| crystal | space group | case | theory | remark | log10 of the vacancies per host atom needed to trap half of the P (100 °C) | log10 of the vacancies per host atom needed to trap half of the P (400 °C) | log10 of the vacancies per host atom needed to trap half of the P (800 °C) |
|---|---|---|---|---|---|---|---|
| tungsten disilicide | I4/mmm, No. 139 | phosphorus trapped by the tungsten vacancy | PBEsol on rescaled r2SCAN geometries | not checked against measurements | -64.4 | -36.1 | -23.0 |